Computed values

| crystal | space group | system | functional | remark | result |
|---|---|---|---|---|---|
| amorphous mixed oxide of indium, gallium and zinc in the atomic proportions 5:1:3 | - | O atom (neighbours Zn at 1.91 Å (which has 4 O), Zn at 2.00 Å (4 O), Zn at 2.03 Å (5 O), In at 2.12 Å (5 O)), quenched sample no. 1, free of defects | HSE06 ΔSCF on r2SCAN geometries | not checked against measurements; a learned potential made the glass | core-electron binding energy shift ΔCEBE of O 1s from the O mean in the defect-free film 0.12 eV |
| amorphous SiO2 film surface with an areal OH density of 4.1/nm² | - | reaction O-H* + Ru(EtCp)2 → O-Ru(EtCp)* + EtCpH (Ru(EtCp)2 = bis(ethylcyclopentadienyl)ruthenium) at a full inhibitor layer of acetic acid (bound by AcOH + OH* → C2H3O2* + H2O; 3.4 per nm²), less one molecule per cell,, surface cell area 1.45 nm², p = 10 Pa | transition-state theory on r2SCAN+rVV10 | not checked against measurements; one patch of a glass that a learned potential made; the slab has a lower form; with estimated vibrations | log10 of the rate coefficient for desorption of the gaseous product in s⁻¹ at 250 °C 6.1; log10 of the probability of reaction per gas-surface collision at 250 °C -20.5 |
| free-standing ZrO2 slab (parent phase: polar orthorhombic Pca21, orientation: (011), cation layers: 8) | - | [001] polar axis, chlorine replacing oxygen 2 for 1, 1 O replaced per 38 Å² on each face, face polarity from the unrelaxed cut | one-shot HSE06 on r2SCAN+rVV10 orbitals and geometries | not checked against measurements; the film left that phase as it relaxed, and what it became depends on the search; the k-mesh can miss a band edge | ionization potential (IP) on the positive-polarization side 8.92 eV; ionization potential of the negatively polarized surface 8.92 eV; electron affinity (EA) on the face with positive polarisation charge 3.79 eV; EA of the negatively polarized surface 3.78 eV; calculated E_g (counting any surface states) 5.1 eV |
| 4H-SiC(11-20) with H on all other sites | - | reaction SiCl2(g) → SiCl2* (addition to dangling bonds; one Si atom bonds to the bare site) at a bare Si atom, with an H-terminated C neighbour, 1.07 nm² supercell | r2SCAN+rVV10 | this method missed its lab check on barriers; no saddle was found | energy barrier measured from the start of the path 0.00 eV |
| Hf substituting for one W atom at a depth of 5.1 Å in Si-terminated tetragonal WSi2(112) | - | - | rev-vdW-DF2 | - | height h of Hf above the top atoms of the bare surface -5.07 Å; off-site displacement of Hf 0.04 Å; distance between Hf and the closest Si atom 2.66 Å; distance between Hf and the closest W atom 3.20 Å; q_Bader(Hf) 1.17 e; greatest distance moved by a host atom 0.14 Å |
| splitting of a free SiH2F2 molecule into neutral SiHF2 and H fragments | - | - | B2GP-PLYP-D3(BJ)//ωB97X-D3(BJ) | not checked against measurements | bond strength (BDE, 0 K) 4.00 eV |
| Ni5Ga3 | Cmmm | with the a axis shorter than b | RPBE + Boltzmann transport | the same calculation in r2SCAN missed its lab check | electron-phonon resistivity at 673 K along [100] 34.2 μΩ-cm; electrical resistivity due to phonon scattering at 673 K, current along b 46.8 μΩ-cm; c-axis phonon-limited resistivity at 673 K 37.6 μΩ-cm; ρ_ph,avg at 673 K (average over directions) 38.8 μΩ-cm |
| β-gallium(III) oxide | - | Ni_Ga, gallium site having 6 oxygen neighbours, mean distance 2.00 Å, excess of spin-up over spin-down worth 0 μB at charge +1 and 1 μB at charge 0 | DD-r2SCAN | a lower electronic state was found; the host also self-traps holes; such values missed their lab check | vertical emission energy for radiative hole capture at charge state 0 0.21 eV; vertical optical transition energy for hole ionization at q = +1 2.43 eV |
| gas-phase reaction GeH3Br → GeH2Br + H | - | - | PBE0-D3(BJ) | - | bond dissociation energy at 298 K (as an enthalpy) 330.3 kJ/mol; molar reaction entropy Δ_rS_m at 298 K and 1 bar 126 J/(mol K) |
| InGaZnO4 quenched into the amorphous state at 3 K ps⁻¹ | - | Ga atom (neighbours O at 1.82, 1.85 and 1.90 Å; nearest metal Ga at 3.11 Å; 1.86 Å from the defect) with the most spin in its sphere at an O vacancy (charge +1; the missing O was bonded to 1 Ga and 3 Zn; nearest metals Ga at 1.9 Å, Zn at 2.1 Å, Zn at 2.8 Å, Zn at 3.1 Å and Ga at 3.3 Å) | LAK on r2SCAN geometries | not checked against measurements; a learned potential made the glass; it may ionize in a larger cell; the isotropic part lacks core polarization; this form is never the stable one in HSE06 | a_iso for ⁶⁹Ga 2287 MHz; smallest-magnitude principal value of the ⁶⁹Ga hyperfine tensor 2210 MHz; ⁶⁹Ga hyperfine principal value (intermediate in magnitude) 2212 MHz; ⁶⁹Ga hyperfine principal value (largest in magnitude) 2439 MHz |
| Ru(0001)/a-Al2O3/Ru(0001) | - | O atom (bonded to 1 Al at 1.72 Å and 1 Ru at 1.95 Å with an angle of 116°; 1.9 Å into the amorphous Al2O3 from the electrode's outer plane) in a stack | r2SCAN ΔSCF | atoms' shifts narrowly missed their lab check; one small model of the interface; the stack has a lower, rebuilt form; the oxide's binding energies are probably too high | Fermi-level-referenced O 1s binding energy (calibrated with one measured line) 529.17 eV |
| transition state of the gas-phase reaction Hf(CH3O)3Cp + cyclo[CH2SiH2CH2SiH2] → Hf(CH2SiH2CH2SiH2OCH3)(CH3O)2Cp | - | singlet path; second reactant: a molecular model of a carbosilane ring of two Si; surface modeled: a low-k organosilicate | ωB97X-D3(BJ) | - | Hf···O separation in the bond undergoing cleavage 2.17 Å; order of the breaking hafnium-oxygen bond from Mayer analysis 0.46; Si···C separation in the bond undergoing cleavage 2.10 Å; order of the breaking silicon-carbon bond from Mayer analysis 0.70; d(Hf–C) of the forming bond 2.47 Å; Mayer's bond order for the nascent hafnium-carbon bond 0.50 |
| Si(110), with one H on each top Si atom | - | etch step (*Si)(*SiH)2Si(OH) + H2O(g) + NH3(g) → (*Si)(*SiH)Si(OH)2 + *SiH2 + NH3(g) (H2O breaking the Si-Si chain bond, with NH3 as the proton's relay), 1.25 nm² cell | transition-state theory on HSE06-D3(BJ)//r2SCAN+rVV10 with a ωB97M-V cluster correction | r2SCAN+rVV10 missed its lab check on barriers | log₁₀ of the surface reaction rate constant k (s⁻¹) from the adsorbed state at 25 °C -28.7; log₁₀ of the surface reaction rate constant k (s⁻¹) from the adsorbed state at 250 °C -11.8; log₁₀ of the surface reaction rate constant k (s⁻¹) from the adsorbed state at 600 °C -2.7 |
| indium zinc oxide (amorphous, 1 In per 3 Zn) | - | O atom (neighbours Zn at 1.90 Å (which has 4 O), Zn at 1.92 Å (4 O), Zn at 2.01 Å (4 O), In at 2.36 Å (6 O); H at 2.27 Å; 2.27 Å from the defect) at interstitial H (charge -1; as H on metal; nearest metals Zn at 1.6 Å, Zn at 1.7 Å, In at 2.7 Å, Zn at 2.7 Å and In at 2.8 Å) | LAK on r2SCAN geometries | such values missed their lab check; a learned potential made the glass; usually not the lowest form at this charge | ¹⁷O C_Q 3.08 MHz; quadrupolar asymmetry 0.37 |
| gaseous PtMe⁺ | - | singlet, cation of: methylplatinum | ωB97X-D3(BJ) | lacks the spin-orbit correction | ZPE correction 0.940 eV; smallest harmonic wavenumber 527 cm⁻¹; highest harmonic vibrational frequency 3158 cm⁻¹ |
| layered hexagonal phase of Ga0.75Sc0.25N with an yttrium cation fraction of 2.08%, constrained to stay flat | - | stress-free, Ga35Sc12YN48 SQS supercell, one configuration | DFT-PBEsol | not checked against measurements | lattice parameter a 3.433 Å; unit-cell dimension along the c axis 4.571 Å |